Crystal, Symmetry, Theory, Elastic modulus C33 [GPa], Elastic modulus C44 [GPa], Poisson's ratio νH in the Hill approximation, Aggregate compressional wave velocity VP [km/s], Aggregate shear-wave velocity VS [km/s], Debye characteristic temperature from elastic data [K]
Rb₂TeBr₄, I4/mmm, LDA, 19.97, 8.13, 0.257, 2.488, 1.423, 143.3